r2SCAN+U run on Zn₃CoO₄ (zinc cobalt oxide) (P3m1) finished: E_form = -1.59 eV atom⁻¹
r2SCAN run on intermetallic TaRh (P4/mmm) finished: E_form = -0.50 eV atom⁻¹